Simulation summary

| Compound | Space group | Theory | Remark | Magnetic moment per atom [μ_B/atom] |
|---|---|---|---|---|
| MnCrSbO₆ | P4̄2₁m | r2SCAN meta-GGA | the magnetic order is undecided | 0.0 |
| hexagonal NiSe | - | r2SCAN+rVV10 | - | 0.0 |